When the Ge_Al defect in Al12W (Im-3) (1 out of 24) is calculated with PBEsol, the density of states within about 0.4 eV of the Fermi energy is 0.309 states/eV per atom.
When TaZrBa2O6 (Fm-3m) is calculated with PBE, the density of states within about 0.4 eV of the Fermi energy is 0.192 states/eV per atom.
When a neutral H interstitial in Au (Im-3m) (32-atom cell) is calculated with r²SCAN+D4, the density of states within about 0.4 eV of the Fermi energy is 0.267 states/eV per atom.
We ran vdW-DF-C09 on the Mg_Mn⁰ defect (site 2 of 2) in Mn4MgO8 (R-3m) (26-atom host supercell) (remark: doubtful) and found that its density of states within about 0.4 eV of the Fermi energy is 0.227 states/eV per atom and its spin polarization ratio near the Fermi energy is -97.29 %.